Computed values

* TlSe-type InGaSe2 (space group I4/mcm), +3.6% biaxial strain in the (001) plane: DFT-LDA theoretical band gap 0.00 eV
* Sb4Ta2O11 (space group P-1): AK13 theoretical band gap 3.30 eV
* Sn2Si5C6Ge (space group R3m), at 5 GPa: r2SCAN meta-GGA theoretical band gap 0.00 eV
* Ba2CoKN (space group P4/mmm): BEEF-vdW theoretical band gap 0.00 eV
* Ti2MoGe6 (space group C222), +0.5% biaxial strain in the (001) plane: HSE06 hybrid DFT theoretical band gap 0.00 eV
* Co6N (space group P-31m), non-spin-polarized: MGGAC theoretical band gap 0.00 eV
* PuB12 (space group Fm-3m): HSE06 hybrid DFT theoretical band gap 0.00 eV
* BiSb2Te4 (space group R-3m): HSE06 hybrid DFT theoretical band gap 0.00 eV
* BaSrScTiO6 (space group F-43m): HSE06 hybrid DFT theoretical band gap 0.00 eV
* VSiC2 (space group P3m1), under uniaxial strain of +1% in the [11-20] direction: HSE12s theoretical band gap 0.00 eV
* Cs2ScAlF4Cl4 (space group I4/mmm): DSH theoretical band gap 8.64 eV
* Er2CuO4 (space group I4/mmm): PBEsol+SOC theoretical band gap 0.00 eV
* Pt5PdS12 (space group C2/m), -0.8% uniaxial strain along [100]: TASK theoretical band gap 1.08 eV
* NbPt2SSe5 (space group Cm): HSE06+D3(BJ) theoretical band gap 0.00 eV
* LN-type ZnTiO3, strained +2.25% in shear between [0001] and [1-100]: r2SCAN meta-GGA theoretical band gap 3.22 eV; vs observed: unstrained ZnTiO3 (R-3): band gap = 3.1 eV
* CdN3 (space group P21/c), 12 GPa: HSE03 theoretical band gap 0.77 eV